compound	symmetry	system	functional	remark	principal ²⁷Al hyperfine value (smallest in size) [MHz]	principal ²⁷Al hyperfine value (middle in size) [MHz]	principal ²⁷Al hyperfine value (largest in size) [MHz]
aluminum nitride	-	substitutional Ge on the Al site adjacent to substitutional Zn on the Al site (Ge_Al–Zn_Al), charge -1, spin 1/2, about C1 symmetry, nucleus: Al with 4 N at 1.84 to 1.90 Å, 3.21 Å from the atom with the most spin	HSE06	this charge is never the stable one; the isotropic part lacks core polarization	20.2	20.4	26.7
theta-alumina	C2/m, monoclinic	substitutional F on the O site adjacent to substitutional F on the O site (F_O–F_O), charge +1, spin 1/2, on the O site with 3 Al at a mean 1.83 Å and the O site with 3 Al at a mean 1.79 Å, about C1 symmetry, nucleus: Al with 2 O at 1.76 to 1.77 Å and 2 F at 1.85 to 1.90 Å, with the most spin	HSE06	this charge is never the stable one; the isotropic part lacks core polarization	736	736	826